Calculated properties

## indium gallium oxide (amorphous, 1 In per 1 Ga), O atom (bonded to 1 In and 2 Ga; 3.71 Å from the defect) at interstitial H (charge +1; as a hydroxyl; nearest metals Ga at 2.3 Å, Ga at 2.4 Å, Ga at 2.7 Å, Ga at 2.8 Å and In at 2.9 Å)
r²SCAN results
remark: such values missed their lab check; a learned potential made the glass
C_Q (e²qQ/h) of ¹⁷O: 5.91 MHz
η (EFG): 0.07

## gas-phase reaction Hf(CH3O)(MeCp)2(CH3) + HOSiH2OSiH2OH → Hf(OSiH2OSiH2OH)(MeCp)2(CH3) + CH3OH, path: proton relay through the neighboring OH; second reactant: a molecular model of a pair of neighbouring silanols; surface modeled: silica
transition-state theory with Eckart tunneling on ωB97M-V//ωB97X-D3(BJ) results
remark: not checked against measurements; the direct proton transfer may be lower; overstated, as the saddle lies below the reactants
log10 of the high-pressure-limit rate constant (cm³ molecule⁻¹ s⁻¹) at 100 °C: -18.4
log10 of the high-pressure-limit rate constant (cm³ molecule⁻¹ s⁻¹) at 200 °C: -18.5
log10 of the high-pressure-limit rate constant (cm³ molecule⁻¹ s⁻¹) at 300 °C: -18.5
log10 of the high-pressure-limit rate constant (cm³ molecule⁻¹ s⁻¹) at 400 °C: -18.5

## ligand-exchange reaction (COD)Pt(CH3)2 + AlI3 → (COD)Pt(CH3)I + Al(CH3)I2 in the gas phase, cod: 1,5-cyclooctadiene
ωB97M-V//ωB97X-D3(BJ) results
Eckart tunnelling factor κ at 100 °C for the highest TS: 1
Eckart tunnelling factor κ at 200 °C for the highest TS: 1
Eckart tunnelling factor κ at 300 °C for the highest TS: 1
Eckart tunnelling factor κ at 400 °C for the highest TS: 1

## perovskite CaTiO3 with 1 Nd for Ca and 1 Al for Ti in 8 formula units, one quasi-random cell, stress-free, space group P1, pseudocubic axes a ≤ b ≤ c, single domain at 0 K and fixed strain
LDA results
remark: the same calculation in r2SCAN+rVV10 missed its lab check; the perovskite cell's tilts and polarity may come from its cation order; the cell is polar, so this may be a frozen ferroelectric's response; r2SCAN+rVV10 overestimates undoped CaTiO3's permittivity
static relative permittivity εr (lowest principal value): 99.2
intermediate principal component of the diagonalized static dielectric tensor: 103
largest principal static dielectric constant: 124

## amorphous Ga-Zn oxide (Ga:Zn = 1:2), O atom (neighbours Ga at 1.85 Å (which has 4 O), Zn at 1.97 Å (4 O), Zn at 2.02 Å (4 O), Zn at 2.12 Å (5 O)), defect-free, quenched sample 6, 1 eV broadening, energy scale calibrated to ZnO's measured peak
LAK with a full core hole on r2SCAN geometries results
remark: such values missed their lab check; a learned potential made the glass
oxygen K-edge photoabsorption onset (defined by σ reaching 0.25 Mb): 531.97 eV
intensity-weighted mean energy of the O K-edge absorption (528–548 eV): 538.76 eV
O K-edge XAS peak position (1st of 3 peaks): 535.0 eV
O K-edge absorption peak energy (2nd of 3 peaks): 538.5 eV
energy of the 3rd of 3 absorption maxima at the oxygen K edge: 541.0 eV

## SiH_ads on rhodium (100)
r2SCAN+rVV10//rev-vdW-DF2 results
remark: the same calculation in rev-vdW-DF2 missed its lab check
ΔE_form (ref. SiH4(g) and H2(g)): -2.79 eV

## Ni2Al3 (P-3m1, #164), Sn diffusion by exchange with a vacancy, from substitutional Sn on the Ni sublattice plus an Ni vacancy, the most stable pair having Sn on an Al site
r²SCAN results
remark: this method missed its lab check; an upper bound
activation energy of diffusion at a fixed vacancy concentration: 1.51 eV

## polar Pca2₁ phase of HfO2 with 6.25 cat.% La and 6.25 cat.% Ta, (001)-oriented film at 0% epitaxial strain, biaxial, one Hf28La2Ta2O64 special quasirandom structure, uniform switching through the t-phase
r2SCAN+rVV10 results
remark: the tetragonal structure is distorted
average displacement of the anions with respect to the cations: 0.558 Å
mean effective charge of an anion over its switching displacement: -1.95 e

## the aqueous cleavage of the Si-C bond of SiF3-CH2SiH3 (a cluster model of SiC or SiCO) by OH⁻ with N(CH3)4⁺, 3 further explicit waters, etchant at 1 mol/L, its parts already together, associative path
ωB97M-V/SMD//B3LYP-D4 results
remark: this method missed its lab check
ΔG of the reactant complex vs. separated reactants (25 °C): 22.2 kJ mol⁻¹
Gibbs free energy change for forming the intermediate adduct from the separated reactants at 25 °C: -63.1 kJ mol⁻¹
Gibbs energy of the second transition state relative to the separated reactants, Si–O forms, Si–C breaks and H transfer, 25 °C: 77.4 kJ mol⁻¹
Gibbs free energy of the product complex relative to the separated reactants at 25 °C: -151.6 kJ mol⁻¹

## gallium zinc oxide (amorphous, 1 Ga per 5 Zn), H atom (neighbours Zn at 1.62 Å (which has 3 O), Zn at 1.68 Å (3 O); nearest O at 2.57 and 2.81 Å) at an O vacancy holding one H (charge +1; as H on metal; the missing O was bonded to 1 Ga and 2 Zn; nearest metals Zn at 1.7 Å, Zn at 1.8 Å, Ga at 2.9 Å, Zn at 3.0 Å and Zn at 3.5 Å)
LAK on r2SCAN geometries results
remark: such values missed their lab check, which had only other elements; a learned potential made the glass
²H quadrupole coupling C_Q (eQV_zz/h): 0.094 MHz
η (EFG): 0.10

## NiSi(010) (clean surface, Pnma indexing, b = shortest axis), N atom (in C2H6N; bonded to 2 C, and to Si of the surface) of reacted Sn(NMe2)4 (split into C6H18N3Sn (on Ni and Si) and C2H6N (on Si)), surface coverage 0.44 nm⁻²
r2SCAN ΔSCF on r2SCAN+rVV10 geometries results
remark: its lab check passed, but had no case like this; the thin slab distorts; the surface is metastable, as it has a lower form; other products may be lower
BE(N 1s) relative to the Fermi edge with single-line experimental calibration: 398.25 eV

## the gas-phase dissociative ionization e⁻ + Co(acac)(C2H4) → Co(C2H4)⁺ + acac + 2 e⁻, acac: acetylacetonato
PBE0-D3(BJ)//ωB97X-D3(BJ) results
remark: not checked against measurements
thermochemical onset at 0 K: 10.76 eV